DFT results

At the HSE level, palladium at the aluminum position in Al₈SbAs₇ (space group F-43m) (an ordered alloy, on the 16e site with 3 As + 1 Sb neighbours at a mean 2.49 Å) (remark: less sure for a partly filled d or f shell; a lower state may be missing) shows an ε(+/0) − Ev of 0.21 eV, an Ec − ε(+/0) of 1.46 eV, an ε(0/−) − Ev of 0.91 eV and an Ec − ε(0/−) of 0.76 eV. According to HSE, H adatom on free-standing monolayer WSi₂N₄ (remark: such values missed their lab check) has an ε(+/−) − Ev of 1.14 eV, an Ec − ε(+/−) of 1.50 eV and an ε(+1/-1) − E_vac of -4.34 eV. At the dielectric-dependent range-separated hybrid r2SCAN level, an adatom of Co on free-standing monolayer 1T-HfS2 (remark: depends on the cell's size; such values missed their lab check) shows an ε(0/−) − Ev of 2.64 eV, an Ec − ε(0/−) of 0.42 eV and an ε(0/-1) − E_vac of -4.86 eV. At the HSE level, a nitrogen–vacancy defect pair (N_C–V_C) in 4H-silicon carbide (space group P6₃mc) (on the hexagonal site of C and the quasi-cubic site of C, net spin 1 μB at charge 0 and 0 μB at charge -1) shows an ε(0/−) − Ev of 2.10 eV and an Ec − ε(0/−) of 1.04 eV.